Calculated properties

PET-OMat-S (machine-learned potential) run on pyrochlore yttrium hafnate [Fd3̄m], +1% uniaxial strain parallel to [110] finished: energy relative to the unstrained cell = 0.988 meV/atom, uniaxial stress, positive in tension = 2.379 GPa
rigid-ion Morse (force field) run on tetragonal zirconia, ε_biax = -2.4% in the (001) plane (remark: doubtful) finished: energy relative to the unstrained cell = 31.31 meV/atom, mean in-plane stress, positive in tension = -19.77 GPa
MACE-MPA-0 (machine-learned potential) run on Zn8S7Se [P3m1], -1.5% biaxial strain in the (0001) plane finished: energy relative to the unstrained cell = 4.286 meV/atom, mean in-plane stress, positive in tension = -2.268 GPa
CHGNet 0.3.0 (machine-learned potential) run on CuSn₄ [Ccce], ε_biax = +1% in the (001) plane finished: energy relative to the unstrained cell = 0.366 meV/atom, mean in-plane stress, positive in tension = 0.215 GPa
r2SCAN+D3(BJ)-ATM run on Au₂KLiS₂ [Amm2], ε_biax = -0.8% in the (001) plane finished: energy relative to the unstrained cell = 0.352 meV/atom, mean in-plane stress, positive in tension = -0.311 GPa
GFN1-xTB (tight binding) run on GeSi5C2 [Pmm2], -0.5% biaxial strain in the (001) plane finished: energy relative to the unstrained cell = 0.565 meV/atom, mean in-plane stress, positive in tension = -1.081 GPa
MACE-MPA-0 (machine-learned potential) run on AlLa₂O₆Sc [I4/m], ε_biax = +3% in the (001) plane finished: energy relative to the unstrained cell = 18.60 meV/atom, mean in-plane stress, positive in tension = 7.651 GPa
DFT-PBEsol run on N₆Ta₅ [P6₃/mcm], ε_biax = +1% in the (0001) plane finished: energy relative to the unstrained cell = 4.125 meV/atom, mean in-plane stress, positive in tension = 6.064 GPa
PET-MAD-S 1.6 (machine-learned potential) run on CoNi3Si8 [Cmmm], +1.6% uniaxial strain along [010], other dimensions held finished: energy relative to the unstrained cell = 2.502 meV/atom, uniaxial stress, positive in tension = 3.731 GPa
MACE-MPA-0 (machine-learned potential) run on Mg₂O₃Zn [C2/m], under biaxial strain of +1.5% in the (001) plane, other dimensions fixed finished: energy relative to the unstrained cell = 5.100 meV/atom, mean in-plane stress, positive in tension = 5.364 GPa
DFT-PBEsol run on rock-salt lanthanum antimonide [Fm3̄m], under biaxial strain of +2% in the (001) plane, other dimensions fixed finished: energy relative to the unstrained cell = 11.71 meV/atom, mean in-plane stress, positive in tension = 2.797 GPa
PBE+D3(BJ) run on Ga₃In₅S₃Se₅ [Pm], ε_biax = +3% in the (001) plane finished: energy relative to the unstrained cell = 12.13 meV/atom, mean in-plane stress, positive in tension = 2.362 GPa
DFT-PBE run on magnesium selenate (MgSeO₄) [Cmcm], ε_biax = +1.5% in the (001) plane finished: energy relative to the unstrained cell = 2.639 meV/atom, mean in-plane stress, positive in tension = 2.394 GPa
DFT-PBE run on LaO₆ScY₂ [R3], -1% uniaxial strain parallel to [112̄0] finished: energy relative to the unstrained cell = 0.815 meV/atom, uniaxial stress, positive in tension = -1.732 GPa
PET-OMAD-S+D3(BJ) (machine-learned potential) run on As₄In₆PSb [Pm], ε_biax = +2% in the (001) plane finished: energy relative to the unstrained cell = 7.522 meV/atom, mean in-plane stress, positive in tension = 2.104 GPa
PET-MAD-S 1.6 (machine-learned potential) run on wurtzite mercury sulfide, -3.6% uniaxial strain parallel to [112̄0] finished: energy relative to the unstrained cell = 4.027 meV/atom, uniaxial stress, positive in tension = -1.348 GPa